{"formula": "regular-density glassy SiO2 (structure created by bond switching)", "case": "one H2O molecule, at one cell's lowest site, centred 2.32 Å from the nearest atom of the undisturbed glass, closest contact H to O 1.85 Å, at rest", "xc": "r²SCAN+rVV10", "remark": "the glass is a bond-switching model", "Bader charge of the molecule [e]": 0.01, "longest bond length in the molecule [Å]": 0.976, "largest displacement of an atom of the glass [Å]": 0.31, "strain energy of the glass [eV]": 0.78}